Calculated properties

formula; symmetry; functional; remark; heat of formation [eV per atom]
ScZrNi4Al2; P-6m2; DFT (PBEsol); -; -0.62
monoclinic Sr2Ca2Mg2AsP3; Cm, #8; DFT (PBEsol); -; -1.10
SnPbGe2Si8; P1; DFT (PBEsol); doubtful: it relaxed to a cell whose proportions differ from the given one's by over 8%; 0.12
hexagonal RbBC; P63/mmc, #194; DFT (PBEsol); -; 0.39
Ti5In; P4/mmm; HSE06 hybrid DFT; doubtful: it includes the strain energy of another functional's geometry; -0.02
tetragonal SrCa2SnO; P4/mmm, #123; r2SCAN meta-GGA; -; -1.75
orthorhombic SrCd4Se2S3; Immm, #71; r2SCAN meta-GGA; -; -1.01
HfSn3S3Se5; P3m1; HSE06+D3(BJ); -; -0.79
hexagonal Mn3Co; P63/mmc, #194; DFT-LDA; doubtful: it includes the strain energy of another functional's geometry; -0.08
monoclinic SnSiC2; Cm, #8; BEEF-vdW; -; 0.63
monoclinic Sr4MgCdP2As2; Pm, #6; HSE06 hybrid DFT; -; -1.05
orthorhombic In4P3As; Amm2, #38; DFT (PBEsol); -; -0.20
monoclinic Mg4ZnS2Te2Se; Cm, #8; BEEF-vdW; -; -1.08
orthorhombic Sc4Zn3CdSn4; Imm2, #44; rev-vdW-DF2; doubtful: it includes the strain energy of another functional's geometry; -0.41
trigonal Ti4Si2CN; P-3m1, #164; r2SCAN meta-GGA; -; -1.11
tetragonal SrSiN2; I-42d, #122; SevenNet-l3i5 (machine-learned potential); -; -1.18